{"compound": "dissociative electron attachment to gas-phase CuCl(OH2) giving Cu(OH2)⁻ (a weakly bound complex of fragments) + Cl", "method": "CCSD(T)//ωB97X-D3(BJ)", "remark": "not checked against measurements", "thermodynamic threshold energy at 0 K [eV]": 3.38}
{"compound": "GaN", "space_group": "P63mc", "system": "ordered alloy with In substituting for 1 of 6 Ga atoms, wurtzite, charge-neutral Ga5InN6 supercell, space group P31m, uniaxial tension along [0001], other stress components relaxed", "method": "r2SCAN meta-GGA", "true tensile stress at 1% strain [GPa]": 3.24, "true tensile stress at 2.5% strain [GPa]": 7.98, "true tensile stress at 5% strain [GPa]": 15.6, "true tensile stress at 7.5% strain [GPa]": 22.5, "true tensile stress at 10% strain [GPa]": 28.0, "true tensile stress at 12.5% strain [GPa]": 30.8}
{"compound": "bare Ru(0001) surface", "system": "reaction RuO4 → RuO3* + O* at a full inhibitor layer of trimethylamine (bound by NMe3 → C3H8N* + ½ H2; 3.2 per nm²), less one molecule per cell,, supercell area of 1.57 nm²", "method": "r2SCAN+rVV10", "remark": "not checked against measurements", "energy of the adsorbed products relative to the separated reactants [eV]": -5.48}
{"compound": "wurtzite AlN", "space_group": "P63mc", "system": "Ni on Al's site, in the growth that favours it most, with chemical potentials relative to the elements of 0 eV for Ni and -2.23 eV for Al", "method": "r2SCAN with HSE06 band edges", "remark": "an unsure finite-size correction; not checked against measurements", "E_f(q = -3, E_F = E_VBM) [eV]": 16.20}
{"compound": "gas-phase reaction SiCl3N(C(CH3)(NCH3))(CH3) → SiCl3N(C(CH3)(N))(CH3) + CH3", "method": "r2SCAN-D4//PBE0-D3(BJ)", "remark": "not checked against measurements", "Δ_rH(298 K) [kJ/mol]": 326.1}
{"compound": "one Ni atom on free-standing pristine monolayer 1H-WSe2, at 6% biaxial tension", "system": "at the transition state for passing through", "method": "r2SCAN+rVV10", "deformation energy, E_def, of the 2D sheet [eV]": 1.44}
{"compound": "Si3Ge:Bi (P-4m2, [Bi] = 2.5×10²⁰ cm⁻³, 2.08% of Ge sites)", "system": "ordered alloy supercell, periodic charge-neutral doping, pristine r2SCAN lattice constants, SOC not included", "method": "TASK on r2SCAN geometries", "remark": "the same calculation in HSE06 missed its lab check; the sampled k-points may miss some valleys", "optical effective mass for the same electron doping modelled by a uniform neutralising background instead of dopants [mₑ]": 0.446, "unscreened ħω_p (undoped host, same electron count, jellium background) [eV]": 0.881}
{"compound": "amorphous InGaZnO_x (In/Ga/Zn molar ratio 4/2/3)", "system": "O atom (bonded to 1 In and 2 Ga at 1.88 to 2.11 Å), pristine structure from quench run 5", "method": "LAK on r2SCAN geometries", "remark": "such values missed their lab check; a learned potential made the glass", "oxygen-17 quadrupolar coupling C_Q [MHz]": 4.20}
{"compound": "beta-Ga2O3", "system": "Ga monovacancy complexed with a Sn-on-Ga substitution, global-minimum configuration found for each charge state", "method": "HSE06 hybrid DFT", "remark": "the supercell may bias an open shell's anisotropy; not checked against measurements", "ΔE_f (q = 0) at a hydrostatic volume change ΔV/V_0 = -1.5% [meV]": 42, "ΔE_f (q = 0) at a hydrostatic volume change ΔV/V_0 = +1.5% [meV]": -53, "ΔE_form (-2% biaxial strain, (001) plane, q = 0) [meV]": -62, "ΔE_form (+2% biaxial strain, (001) plane, q = 0) [meV]": 64, "change in defect formation energy at -1% strain under uniaxial stress along [100], charge state 0 [meV]": 36, "change in defect formation energy at +1% strain under uniaxial stress along [100], charge state 0 [meV]": -30}
{"compound": "amorphous InGaZnO_x (In/Ga/Zn molar ratio 4/1/1)", "system": "In atom (bonded to 5 O; to 4 O without the defect; 3.37 Å from the defect) at interstitial H (charge -1; as a hydroxyl; nearest metals In at 2.4 Å, Zn at 2.5 Å, In at 2.5 Å, In at 2.8 Å and In at 2.9 Å)", "method": "LAK on r2SCAN geometries", "remark": "such values missed their lab check, which had only other elements; a learned potential made the glass; metals trap two of the electrons, and in HSE06 such forms are almost never as stable as charge +1; includes a lasting rearrangement of the glass", "¹¹⁵In quadrupolar coupling constant C_Q [MHz]": 133}
{"compound": "the gas-phase dissociative ionization e⁻ + Mn(OAc)2 → Mn(OAc)⁺ + OAc + 2 e⁻", "method": "ωB97M-V//ωB97X-D3(BJ)", "remark": "not checked against measurements", "thermodynamic threshold energy at 0 K [eV]": 11.92}
{"compound": "glassy Zr2Al2O7", "system": "reaction Zr-O + H2O → Zr-OH + H-O of one molecule with one Zr-O bond, for one 2.18 Å Zr–O bond chosen for its low-energy transition state, attacked Zr coordinated by 6 O, leaving O by 3 Zr, Zr–O–Zr angles 104° and 133° to that bond", "method": "r2SCAN+rVV10", "remark": "barely checked against measurements; a learned potential made the glass; other bonds change too; probably about 0.2 eV too low, to judge by coupled cluster on molecules; the search is unsure in glasses with a metal; includes the molecule's move from another atom, where it may react more easily; next to no barrier is left with zero-point energy; the attacked bond doesn't fully break; a higher saddle may lie on the way", "activation energy relative to the molecule's lowest-energy state next to the bond [eV]": 0.01}
{"compound": "an adatom of Bi on free-standing monolayer 1T-PtSe2", "method": "r2SCAN+rVV10", "remark": "depends on the cell's size; not checked against measurements", "E_form of the neutral state, Bi-rich limit (μ_Bi = bulk Bi) [eV]": 1.58}
{"compound": "gaseous Cu(iPr-amd)", "system": "iPr-amd: N,N'-diisopropylacetamidinato", "method": "PBE0-D3(BJ)", "shortest Cu-N distance, centre to ligand [Å]": 1.995, "longest Cu-N bond length, centre to ligand [Å]": 2.003, "IAO partial charge of the central Cu atom [e]": 0.60, "QTAIM charge on the central Cu [e]": 0.56}
{"compound": "a-In-Ga-O (cation ratio In:Ga = 1:5)", "system": "Ga atom (bonded to 4 O at 1.82 to 1.88 Å), pristine structure from quench run 2", "method": "r2SCAN with semicore states", "remark": "such values missed their lab check; a learned potential made the glass", "C_Q(⁷¹Ga) [MHz]": -14.6}
{"compound": "amorphous InGaZnO4 of low density (4.75 g/cm³)", "system": "O atom (bonded to 2 In, 1 Ga and 1 Zn at 1.92 to 2.36 Å), defect-free, quenched sample 3", "method": "LAK on r2SCAN geometries", "remark": "such values missed their lab check; a learned potential made the glass", "oxygen-17 quadrupolar coupling C_Q [MHz]": 3.17}
{"compound": "non-crystalline In2O3", "system": "O atom (bonded to 5 In; to 4 In without the defect; 3.98 Å from the defect) at interstitial H (charge +1; as a hydroxyl; nearest metals In at 2.6 Å, In at 2.6 Å, In at 2.9 Å, In at 3.0 Å and In at 3.2 Å)", "method": "LAK on r2SCAN geometries", "remark": "such values missed their lab check; a learned potential made the glass", "oxygen-17 quadrupolar coupling C_Q [MHz]": -1.81}
{"compound": "adsorbed CH2NH on Mo(111)", "method": "RPBE//rev-vdW-DF2", "remark": "the same calculation in rev-vdW-DF2 missed its lab check on binding energies", "harmonic-oscillator adsorption free energy at 10 Pa, 200 °C [eV]": -0.31, "harmonic-oscillator adsorption free energy at 10 Pa, 300 °C [eV]": -0.05, "harmonic-oscillator adsorption free energy at 10 Pa, 400 °C [eV]": 0.21}
{"compound": "a-Al2O3 with a surface OH coverage of 7.2 per nm²", "system": "isopropoxodimethylaluminium adsorbed on a full inhibitor layer of aniline (bound by aniline + OH* → C6H6N* + H2O; 4.5 per nm²), less one molecule per cell,, 10 Pa gas pressure, 1.11 nm² cell", "method": "transition-state theory on ωB97M-V//r2SCAN+rVV10", "remark": "not checked against measurements; one patch of a glass that a learned potential made; the slab has a lower form; with estimated vibrations", "log10 θ_eq of the intact molecule at 250 °C, neglecting reactions": -8.0}
{"compound": "polar orthorhombic (Pca21) Hf0.5Zr0.5O2 with Lu on 18.8% of the cation sites and compensating vacancies on 4.69% of the O sites", "system": "stress-free, one quasi-random Hf13Zr13Lu6O61 cell, uniform polarization reversal through the tetragonal structure", "method": "HSE06 on r2SCAN+rVV10 geometries", "remark": "not checked against measurements; the polar phase is strongly distorted; the tetragonal structure is distorted; the reversed state isn't stable", "ΔE‡ to reach the t phase [meV per formula unit]": 15.4}
{"compound": "a bilayer of H-WSTe (S-W-Te from the bottom) on WSe2 midway between AbA BcB and AbA CaC stacking", "system": "sites lettered from the bottom, anions in capitals, strained to a common lattice", "method": "optB86b-vdW", "remark": "not checked against measurements; sensitive to the choice of valence shells", "relative stacking energy (AbA BcB set to zero) [meV per unit cell]": 20.89, "van der Waals gap (distance between facing atomic planes) [Å]": 3.190}
{"compound": "dipolar dissociation (DD) channel e⁻ + AsFBr → Br⁻ + [AsF]⁺ + e⁻ (gas phase)", "method": "r2SCAN-D4//ωB97X-D3(BJ)", "remark": "not checked against measurements", "thermodynamic threshold energy at 0 K [eV]": 9.02}
{"compound": "amorphous MoO3 with an OH density of 4.1 nm⁻², as a model of native Mo oxide", "system": "reaction O-H* + HfCp(OMe)3 → O-Hf(C5H5)(OMe)2* + MeOH (HfCp(OMe)3 = (cyclopentadienyl)trimethoxohafnium), 10 Pa gas pressure, 1.46 nm² cell", "method": "transition-state theory on HSE06-D3(BJ)//r2SCAN+rVV10", "remark": "r2SCAN+rVV10 missed its lab check on sticking probabilities; an upper limit; from a constrained structure, not a true saddle; includes a rearrangement of the surface; one patch of a glass that a learned potential made; with estimated vibrations", "Arrhenius E_a of the reaction from the adsorbed state at 250 °C [eV]": 0.64, "lg(k/s⁻¹) for the reaction starting from the adsorbed state, 250 °C": 7.5}
{"compound": "aqueous [Ru(CH4N2S)(H2O)5]³⁺", "system": "octahedral, doublet, ligand bound by 1 S; ligand, in any protonation state: thiourea", "method": "B3LYP-D4/C-PCM with no outer waters", "maximum harmonic vibrational wavenumber [cm⁻¹]": 3789}